DFT results

- Ce2Ru2Pb (Cmmm): DFT-r2SCAN modulus of rigidity (G) 33 GPa, Young modulus 88 GPa
- C2In2NbTi3 (P3m1): DFT-r2SCAN modulus of rigidity (G) 106 GPa, Young modulus 257 GPa
- GeN3Sr3 (R-3): DFT-r2SCAN modulus of rigidity (G) 42 GPa, Young modulus 105 GPa
- CuLiO (I4/mmm): DFT-r2SCAN modulus of rigidity (G) 36 GPa, Young modulus 93 GPa
- GeHf3O8 (I-42m): DFT-r2SCAN modulus of rigidity (G) 54 GPa, Young modulus 149 GPa
- CoO4P (Cc): r2SCAN+U+rVV10 modulus of rigidity (G) 11 GPa, Young modulus 28 GPa
- Tl2HgGeTe4 (I-42m): r2SCAN+rVV10 modulus of rigidity (G) 13 GPa, Young modulus 33 GPa
- GePa3 (Pm-3m): DFT-r2SCAN modulus of rigidity (G) 59 GPa, Young modulus 152 GPa
- Ba4Fe4O11 (Amm2): DFT-r2SCAN modulus of rigidity (G) 55 GPa, Young modulus 143 GPa
- Ag2MgGeS4 (P-42m): DFT-r2SCAN modulus of rigidity (G) 18 GPa, Young modulus 48 GPa
- tetragonal AgGaS2: r2SCAN+rVV10 modulus of rigidity (G) 18 GPa, Young modulus 50 GPa; vs lab value: shear modulus = 19 GPa, Young's modulus = 52 GPa
- Al5FeRh4 (P4/mmm): DFT-r2SCAN modulus of rigidity (G) 124 GPa, Young modulus 305 GPa